| Formula | Space group | System | Functional | Remark | Result | experiment |
|---|---|---|---|---|---|---|
| SrPdGa3 | Cmcm | (111) surface | DFT-PBEsol | - | surface energy 1.08 J/m2 | - |
| lithium zirconium nitride LiZr2N3 | Cmcm | - | DFT-r2SCAN | - | shear modulus 56 GPa; Young's modulus 146 GPa | - |
| strontium nickel chromium oxide Sr15Ni16CrO48 | P1 | - | r2SCAN+U | the magnetic order is undecided | magnetic moment 0.05 μB/atom | - |
| ZrNb2 intermetallic | I4/mmm | - | DFT-r2SCAN | - | bulk modulus 130 GPa | - |
| CaV2O6 | C2/m | (111) surface | DFT-r2SCAN | - | surface energy 0.50 J/m2 | - |
| Ca3ZrTi2(BO3)6 | P-3 | - | DFT-r2SCAN | - | density 3.40 g/cm³; energy above competing phases 11 meV/atom; cohesive energy 6.74 eV/atom | - |
| Ba3SO6 | Fm-3m | - | DFT-r2SCAN | - | calculated band gap 4.42 eV | - |
| cesium praseodymium zinc telluride CsPrZnTe3 | Cmcm | - | r2SCAN+rVV10 | - | elongation of the equilibrium shape 1.13; flatness of the equilibrium shape 1.442; share of the equilibrium shape on its main form of face 38 %; mean surface energy of the equilibrium shape 0.36 J/m²; formation energy of a 5 nm particle -1.191 eV per atom; sphericity of the equilibrium shape 0.88 | - |
| orthorhombic CaO3Zr | Pnma | (121)-oriented surface | r2SCAN+rVV10 | - | surface energy 1.57 J/m2 | - |
| MnCo5Ga2 | I4/mmm | - | DFT-r2SCAN | - | mean energy of a set of vacancies 1.08 eV | - |
| silver mercury sulfide Ag2HgS2 | C2/m | neutral missing S atom | r2SCAN+rVV10 | - | change of the net moment by a vacancy 0.00 μB | - |
| chalcopyrite MgP2Sn | - | (102)-oriented surface | r2SCAN+rVV10 | - | surface energy 0.93 J/m2 | - |
| indium aluminum phosphide InAl2P3 | Cc | - | DFT-r2SCAN | - | bulk modulus 83 GPa | - |
| GdCuBr | P-3m1 | - | r2SCAN+rVV10 | - | volume 24.9 Å³/atom | - |
| LiMgPdSb | F-43m | - | r2SCAN+rVV10 | - | shear modulus 25 GPa; Young's modulus 68 GPa | - |
| BaHf7RuO16 | P1 | - | DFT-r2SCAN | - | volume 12.6 Å³/atom | - |
| MgB2C2 | Pnnm | - | DFT-HSE06 | - | volume 9.2 Å³/atom | - |
| Ge3SbTe6 | P21/m | - | r2SCAN+rVV10 | - | formation energy 0.02 eV/atom | - |
| Lu3SeS2 | P-3m1 | - | r2SCAN+rVV10 | - | bulk modulus 106 GPa | - |
| YHf3Ir2 intermetallic | Pmc21 | (010)-oriented surface | DFT-r2SCAN | - | surface energy 1.47 J/m2 | - |
| zirconium tungsten boride Zr9W4B | P63/mmc | - | DFT (LDA) | - | volume 18.8 Å³/atom | - |
| orthorhombic CdCu2GeS4 | - | - | DFT-r2SCAN | - | density 4.62 g/cm³; energy above competing phases -4 meV/atom; cohesive energy 3.59 eV/atom | density = 4.6 g/cm³ (orthorhombic, from X-ray cell) |
| In24O56PV7 | Fmm2 | - | DFT-r2SCAN | - | density 6.44 g/cm³; energy above competing phases 72 meV/atom; cohesive energy 4.88 eV/atom | - |
| magnesium palladium telluride MgPd5Te | P4/mmm | (001)-oriented surface | the study of adsorption in HSE06 (starting from r2SCAN's structures) | - | adsorption energy of C by HSE06 1.805 eV; adsorption energy of CH3 by HSE06 1.22 eV; adsorption energy of C less that of CH3 by HSE06 0.59 eV | - |